Simulation summary

With GGA-PBEsol, we obtain for MnAlSi (space group Pnma) a cell length a of 6.024 angstrom, a unit cell dimension b of 3.024 angstrom, a c-axis lattice parameter of 7.812 angstrom, a ρ_calc of 5.134 g/cm3, a mean nearest-neighbour distance of 2.435 angstrom and a shortest interatomic distance d_min of 2.423 angstrom.

Calculations on a neutral Sn-on-U antisite in URhSn (space group P-62m) (27-atom cell) with GGA-PBEsol yield an electronic density of states near the Fermi level (within about 0.4 eV) of 1.804 states/eV per atom, a spin polarization near EF of 73.81 %, a M_tot per cell of 15.66 μ_B and a maximum local spin moment of 1.829 μ_B.